First-principles data

Compound & Symmetry & System & Functional & Remark & Surface energy [J/m2] \\
\hline
(001)-oriented Ba₃Sr surface & Cmcm & 13.7-Å-thick slab & vdW-DF-cx & doubtful: it includes the strain energy of another functional's geometry & 0.59 \\